DFT results

Compound & Space group & System & Method & Remark & Result \\
\hline
a Si dangling bond (backed by two Si and one O) near the interface of HfSiO4 on Si(001) & - & 0.6 Å into the Si from interface 2, the lower (001) face of Si against HfSiO4, total charge 0, reaction: Si• + H2 → Si-H + H & HISS + transition-state theory with a kT/h prefactor & one path at one site in one model; the released atom ends up bonded, not free; the same calculation in HSE06 missed its lab check & log₁₀ of the forward reaction rate (s⁻¹) including zero-point energy at 125 °C 2.5; log₁₀ of the forward reaction rate (s⁻¹) including zero-point energy at 400 °C 7.0; log10 of the ZPE-corrected reverse rate constant in s⁻¹ at 125 °C -3.6; log10 of the ZPE-corrected reverse rate constant in s⁻¹ at 400 °C 3.4 \\
a 4-atom Cu cluster on Si(111), with one CH3 on each top Si atom & - & lowest form found, unreacted with the surface & PBEsol & the same calculation in r2SCAN+rVV10 missed its lab check; an atom lies within the surface; includes the cost of raising sunken adatoms to the surface & −E$_{form}$ per atom of the adsorbed cluster, relative to isolated adatoms (positive = stable) -0.64 eV \\
Ti-doped polar orthorhombic ZrO$_2$ (Pca2₁) with Ti on 12.5% of cation sites & - & (111) epitaxial film, 0% biaxial strain, alloy modeled by one Zr$_{28}$Ti$_4$O$_{64}$ SQS & r2SCAN+rVV10 & not checked against measurements & a-axis lattice constant 5.267 Å; b lattice parameter 5.008 Å; lattice constant c 5.054 Å \\
hydroxyl-terminated monoclinic HfO$_2$(-111) with 2.3 terminal and 2.3 bridged OH per nm² & - & band of the rock of CH3 bonded to Si (the highest in wavenumber of 3 such; 3 modes per cell) at the reacting site after the step O-H* + SiMe3(NMe2) → O-SiMe3* + HNMe2, 1.3 nm² per periodic cell & rev-vdW-DF2 & such values missed their lab check in r2SCAN+rVV10; the product may have lower forms & harmonic freq. (intensity-weighted avg.) 828 cm⁻¹ \\
AlN in the flat-layer P6_3/mmc-type hexagonal structure (planarity imposed), 25% of cation sites occupied by Sc & - & in-plane lattice fixed to that of wurtzite (0001) at +2% biaxial strain, one Al$_{36}$Sc$_{12}$N$_{48}$ special quasirandom structure & PBEsol & not checked against measurements & a-axis lattice constant 3.291 Å; lattice constant c 4.363 Å \\
OH-terminated α-cristobalite SiO$_2$(101) bearing 4.9 single Si–OH groups per square nanometer & - & Si atom (in F2Si; bonded to 2 F, and to O and Si of the surface) of reacted SiF2 (turned into F2HOSi (with OH from the slab, on Si)), at a coverage of 0.61/nm² & PBEsol ΔSCF on r2SCAN+rVV10 geometries & its lab check passed, but had no case like this; other products may be lower & Si 2p3/2 XPS peak position on a binding-energy scale zeroed at the adsorbate-free surface's vacuum level and calibrated with one measured line 108.42 eV; Si 2p3/2 chemical shift referenced to the substrate's own Si 2p3/2 line 0.02 eV \\
CH$_3$NCH(ads) on the mixed Sc–Si termination of ScSi(010) (unit cell edges c < a < b) & - & - & rev-vdW-DF2 & this method missed its lab check & ΔE$_{form}$ with CH$_4$, NH$_3$ and H$_2$ gases as the energy reference 1.79 eV \\
Si-O bond breaking by H$_2$F$_3$⁻(aq) in SiO$_2$ modeled as a SiF$_3$-OSi(OH)$_3$ cluster & - & 3 additional explicit water molecules, 1 M etchant, associative mechanism & LC-ωPBE-D3(BJ)/SMD//B3LYP-D4 & this method missed its lab check; in ωB97M-V/SMD it lies below a neighboring minimum, so is no barrier from that side & ΔG(TS3, H transfer) vs. separated reactants at 25 °C -23.1 kJ/mol \\
hydrogenated amorphous silicon carbide (SiC:H) with 42% H (modelled as Si40C44H60) & - & reaction Si-C + NH3 → Si-NH2 + H-C of one molecule with one Si-C bond, at one 1.91 Å bond picked for a low transition state and for a low product, with the attacked Si bonded to 1 H and 3 C, and the leaving C to 1 H and 3 Si at angles of 101°, 103° and 131° to the bond & r2SCAN+rVV10 & not checked against measurements; the glass is a bond-switching model & energy of the molecular precursor state relative to the gas-phase molecule plus the empty glass 0.02 eV \\
gas-phase reaction Ru(tmm)(CO)2 + Si(NH2)(OSiH3)3 → RuH(NHSi(OSiH3)3)(tmm)(CO)2 & - & second reactant: a molecular model of an amino group on oxide; surface modeled: silicon oxynitride; tmm: trimethylenemethane & PW6B95-D3(BJ)//ωB97X-D3(BJ) & not checked against measurements; the pair has a much lower bound form, so the molecule may stay on the site instead; a species has a lower, rearranged form; a species is a high-lying triplet, not what would really form & ΔH$_{rxn}$ at 298 K 149.1 kJ/mol \\
initially bare monoclinic ZrO$_2$ (-111) surface at a HF coverage of 3.0 nm⁻² & - & removal of one surface atom as ZrF4(g), 1.33 nm² slab cell & r2SCAN+rVV10 & not checked against measurements; a rebuilt layer, which a real surface needn't reach; an upper bound & ΔE$_{removal}$ at the most favorable site found, with any ligands drawn from the surface 7.34 eV \\
O$_2$(a) → 2 O(a) over Ir(111) & - & - & harmonic transition-state theory on RPBE//rev-vdW-DF2 & - & log10 of the forward rate constant in s⁻¹ at 200 °C 11.8; log10 of the forward rate constant in s⁻¹ at 300 °C 12.1; log10 of the forward rate constant in s⁻¹ at 400 °C 12.2; log10 of the reverse rate constant in s⁻¹ at 300 °C, per site at unit coverages -6.6; base-10 logarithm of the reactive sticking coefficient at 300 °C 0.0 \\
molybdenum silicide Mo$_5$Si$_3$ & I4/mcm & (100) surface, outer planes as cut: Si2/Mo2/Mo2/Si2 at depths of 0.0/0.6/1.0/1.6 Å, axes: 9.7 × 9.7 × 4.9 Å & rev-vdW-DF2 & not checked against measurements & WF 4.74 eV \\
gas-phase reaction [GaCl2(SH)]2 → 2 GaCl2(SH) & - & - & a collision-limit estimate on PBE0-D3(BJ) & not checked against measurements & log10 of the upper-bound first-order rate constant (s⁻¹) in the high-pressure limit at 200 °C 5.7; log10 of the upper-bound first-order rate constant (s⁻¹) in the high-pressure limit at 300 °C 8.3; log10 of the upper-bound first-order rate constant (s⁻¹) in the high-pressure limit at 400 °C 10.1 \\
bare ruthenium(0001) & - & reaction HfCp(OMe)3 → C8H13HfO3* + H* (by C-H scission; HfCp(OMe)3 = (cyclopentadienyl)trimethoxohafnium) at a full inhibitor layer of acetylacetone (enol) (bound by Hacac → C5H7O2* + ½ H2; 2.5 per nm²), in-plane cell area 1.57 nm² & r2SCAN+rVV10 & not checked against measurements; the inhibitors move aside, over an unknown barrier & TS energy relative to separated reactants 0.06 eV; E$_a$ from the adsorbed state 0.96 eV; E$_{TS}$(inhibited) − E$_{TS}$(uninhibited), each at its best site 2.54 eV; reaction energy from the separated reactants to the adsorbed products -0.37 eV \\
interstitial Rh atom in organosilicate glass (SiCOH) with a single methyl group per Si & - & most stable site in each amorphous cell, cell-averaged & PBEsol on r2SCAN geometries & not checked against measurements; the glass is a bond-switching model & (0/−) defect level above the top of the valence band 3.45 eV \\
gas-phase atomization of RuF to Ru + F & - & - & PBE0-D3(BJ)//ωB97X-D3(BJ) & not checked against measurements; includes a large, rough spin-orbit shift; an atom's spin-orbit lowering may be too small & dissociation energy at 0 K 4.20 eV \\
amorphous In-Ga-Zn-O (In:Ga:Zn = 2:1:2) & - & In atom (bonded to 6 O at 2.14 to 2.27 Å), pristine structure from quench run 4 & LAK on r2SCAN geometries & such values missed their lab check, which had only other elements; a learned potential made the glass & ¹¹⁵In nuclear quadrupole coupling constant (C_Q) 115 MHz \\
2-atom Ir cluster on bare Si0.5Ge0.5(100), with buckled dimers (p(2×2)) & - & most stable structure found, including reactions with the surface & PBEsol & the same calculation in r2SCAN+rVV10 missed its lab check; an atom lies within the surface; may include a change of the surface itself; it reacts with the surface, and a lower structure may well be missing & −E$_{form}$ per atom of the adsorbed cluster, relative to isolated adatoms (positive = stable) 0.35 eV \\
wurtzite AlN & P63mc & Ge on Al's site, charge 0, spin 1/2, about Cs symmetry, nucleus: Ge with 4 N at 1.97 to 2.00 Å, part of the defect and with the most spin & PBEsol on HSE06 geometries & this charge is never the stable one; the isotropic part lacks core polarization & a$_{iso}$(⁷³Ge) -541 MHz; ⁷³Ge dipolar hyperfine constant T (A∥ = a$_{iso}$ + 2T) -4.77 MHz \\
(01-12) surface of InF$_3$ & - & reaction In(hfac)3* → In vacancy + In(hfac)3(g) at a top In atom (originally bonded to 6 F), 1.17 nm² slab cell & rev-vdW-DF2//r2SCAN+rVV10 & not checked against measurements; a state may be metastable; crowded by its periodic images & E$_{des}$ of the etch product 1.95 eV \\
Σ3 (111)[1-10] symmetric tilt grain boundary in bcc W & - & - & r2SCAN + Landauer transport & this method missed its lab check & resistance-area product 1.47 fΩ m²; mean probability of electron backscattering at the interface 55.3 %; Landauer conductance per unit area 0.3772 ×10¹⁵ S/m² \\
near-interface Si dangling-bond defect (two Ge neighbors, one Si neighbor) in HfO$_2$/SiO$_2$/strained Si$_{0.75}$Ge$_{0.25}$(001) (lattice-matched in plane to Si) & - & 0.6 Å into the Si0.75Ge0.25 from interface 4, the lower (001) face of Si0.75Ge0.25 against SiO2, total charge 0, reaction: Si• + H2 → Si-H + H & r2SCAN + harmonic transition-state theory & one path at one site in one model; the released atom ends up bonded, not free; an end point may not be fully relaxed; only H's modes are counted; no tunnelling; the same calculation in HSE06 missed its lab check & ratio of forward rate constants for H and D, k$_f$(H)/k$_f$(D), at 125 °C 4.8; ratio of forward rate constants for H and D, k$_f$(H)/k$_f$(D), at 400 °C 2.8 \\
Hf(NMe2)4 adsorbed on bare β-Ga2O3(010) & - & adsorbed as the whole molecule, 0.73 per square nanometre & r2SCAN+rVV10 & partly dissociated, with a bond stretched by over 18%; the surface is metastable, as it has a lower form; a bond of the surface opens & deformation energy of the surface 2.67 eV; deformation energy of the adsorbate 4.47 eV; interaction energy between the deformed adsorbate and the deformed surface -12.75 eV; dispersion component of the adsorption energy from the nonlocal correlation functional -1.10 eV \\
the gas-phase dissociative ionization e⁻ + nBuOH → CH3CH2CH2CHOH + H⁺ + 2 e⁻ & - & parent molecule: 1-butanol & PBE0-D3(BJ)//ωB97X-D3(BJ) & - & thermochemical reaction threshold ΔE(0 K) 17.46 eV \\
the reaction MoH2* + H* → MoH* + H2* on Si-terminated hexagonal MoSi2(10-11) & - & - & r2SCAN+rVV10//rev-vdW-DF2 & the same calculation in rev-vdW-DF2 missed its lab check; the surface itself rearranges; an adsorbed atom has sunk below the surface; the saddle is only one stage's, and another may be higher; DFT didn't follow the whole path; the top lies below the separated reactants or products & activation energy E$_a$ (reference: reactants adsorbed separately) 0.99 eV \\
bare amorphous InGaZnO4 & - & Ga atom (bonded to 2 C, and to O of the surface) of intact adsorbed GaEt3, coverage 0.86 per nm² & PBEsol ΔSCF on r2SCAN+rVV10 geometries & its lab check passed, but had no case like this; one small patch, and a learned potential made the glass; partly dissociated, with a bond stretched by over 18%; its calibration, in a metal, may not carry over; at best metastable, as a reacted form is lower & Ga 2p3/2 XPS peak position on a binding-energy scale zeroed at the adsorbate-free surface's vacuum level and calibrated with one measured line 1122.76 eV \\
amorphous Ga-Zn-O with Ga:Zn = 2:1 & - & H atom (neighbours Zn at 1.75 Å (which has 3 O), Ga at 1.88 Å (4 O); nearest O at 2.55 and 2.59 Å; H at 1.77 Å) with the most spin in its sphere at an O vacancy holding two H (charge +1; as two H on metals; the missing O was bonded to 2 Ga and 1 Zn; nearest metals Zn at 1.8 Å, Ga at 1.9 Å, Ga at 2.2 Å, Ga at 3.0 Å and Ga at 3.3 Å) & LAK on r2SCAN geometries & a learned potential made the glass; the structure isn't a minimum in HSE06; this form is never the stable one in HSE06 & l = 0 component of the spin population in the atom's PAW augmentation sphere 0.178 electrons \\
HfO$_2$:Mg (Pca2₁, 9.38% cation-site substitution, 4.69% of O sites vacant for charge balance) & - & zero external stress, one Hf$_{29}$Mg$_3$O$_{61}$ SQS supercell, one domain, index 1 for the long axis and 3 for the polar axis, pointing along P relative to fluorite & PBEsol & not checked against measurements; uncertain, as one strain is very soft & piezoelectric strain coefficient d$_{31}$ 2.8 pm/V; piezoelectric strain coefficient d$_{32}$ -2.8 pm/V; piezoelectric strain coefficient d$_{15}$ 4.3 pm/V; piezoelectric strain coefficient d$_{24}$ 16.9 pm/V \\
amorphous SiOCN with 11 at.% H (Si$_{40}$O$_{40}$N$_{18}$C$_{10}$H$_{14}$ model) & - & reaction Si-N + HCl → Si-Cl + H-N of one molecule with one Si-N bond, one representative reaction site, 1.74 Å bond, target Si linked to 3 O and 1 N, leaving-group N linked to 1 H and 2 Si at 107° and 139° to that bond & r2SCAN+rVV10 & the glass is a bond-switching model; the attacked bond doesn't fully break & zero-point energy correction to the transition-state energy relative to the free gas and the empty glass 0.01 eV; ΔE$_{ZPE}$ for the reaction (starting from the free gas and the empty glass) 0.18 eV \\
interstitial O$_2$ in amorphous In-Zn-O (In:Zn = 5:1) & - & site next to a void, relaxing at q = 0 to triplet O$_2$ with no O–metal bonds, Fermi level at the CBM, referenced to gas-phase O$_2$ & r²SCAN & a learned potential made the glass; not checked against measurements, and a related check on crystals missed; without dispersion; one site in one model; in a larger cell the conduction band may take its electrons & formation energy in charge state -1 0.44 eV \\
Si$_3$Ge:As (P-4m2, [As] = 7.5×10²⁰ cm⁻³, 2.08% of Si sites) & - & ordered alloy, periodic array of neutral dopants, site beside 2 Si and 2 Ge, at the undoped r2SCAN lattice, site symmetry mm2, no spin-orbit coupling & HSE06 on r2SCAN geometries & this method missed its lab check; another form is close in energy, and other methods may prefer it & optical effective mass for the same electron doping modeled by a rigid Fermi-level shift in the undoped host 0.433 m_0; unscreened plasma frequency ħω_p (rigid-band model of the undoped host, same electron density) 1.55 eV \\